Compound & Space group & System & Functional & Result \\
\hline
hexagonal-diamond Ge & P6$_3$/mmc, #194 & Al$_{\mathrm{Ge}}$ center, 6.25% Al-doped, under +2.4% (0001) epitaxial strain & PBEsol & a 4.102 Å; c-axis length 6.580 Å; mean dopant-site bond length (CN = 4) 2.488 Å; relative change in volume per atom 0.312 % \\
Ti$_2$CdPb & Pmmm, #47 & - & LDA (VWN) & density of electronic states g(E) within roughly 0.4 eV on either side of the Fermi level 0.948 states/eV per atom \\